Mg₂Co₃O₅ (Imm2) | r2SCAN+rVV10 | largest on-site spin moment: 2.602 Bohr magnetons
Eu3Ru6Al2 (Im-3m) | PBE+U | largest on-site spin moment: 6.780 Bohr magnetons
Ni₂GeO₄ (Fd-3m), +0.75% biaxial strain parallel to (001) | PBEsol0 | largest on-site spin moment: 1.702 Bohr magnetons [experiment: unstrained Ni2GeO4 (spinel, Fd-3m): ordered moment = 2.2 μB (for Ni, neutron diffraction)]
B2 MnZn (Pm-3m) | SCAN | largest on-site spin moment: 3.769 Bohr magnetons [experiment: Mn0.50Zn0.50 (alloy, β1, CsCl type, Pm-3m): ordered moment = 3.4 μB (for Mn, canted, total Mn moment, neutron diffraction)]
CaMgMn2Bi4 (Pmm2) | LDA | largest on-site spin moment: 3.274 Bohr magnetons
Eu₃Pd₇C₂ (R-3m) | PBE+U | largest on-site spin moment: 6.750 Bohr magnetons
MnS (Cmc2₁), uniaxially strained by -2.25% along [100] | PBE | largest on-site spin moment: 4.024 Bohr magnetons | energy relative to the unstrained structure: 1.892 meV/atom | axial stress under uniaxial loading (tensile positive): -1.200 GPa [experiment: unstrained MnS (α, Fm-3m): ordered moment = 5 μB (for Mn, low temperature, neutron diffraction)]
LaMn₂O₄ (C2/c) | PBE+U | largest on-site spin moment: 4.540 Bohr magnetons
Sr₂CaV₂O₆ (Imm2) | r2SCAN | largest on-site spin moment: 1.810 Bohr magnetons
magnetite (Fe3O4) (Fd-3m), -0.8% biaxial strain in the (001) plane | PBEsol | largest on-site spin moment: 3.342 Bohr magnetons | energy relative to the unstrained structure: 0.912 meV/atom | average in-plane stress (tensile positive): -1.920 GPa [experiment: unstrained Fe3O4 (Fd-3m): ordered moment = 3.7 μB (powder, for Fe, 298 K, B (octahedral) site, room temperature uncertain)]
Cu₄NiF₇ (F-43m) | PBE+U | largest on-site spin moment: 1.830 Bohr magnetons
BaNiCrF₇ (C2) | r2SCAN | largest on-site spin moment: 2.850 Bohr magnetons